DFT results

When Br adatom on clean m-HfO2(-111) (coverage 0.76 per nm²) is calculated with r2SCAN+rVV10, the length of the shortest adsorbate-to-surface Br-Hf bond is 2.83 Å.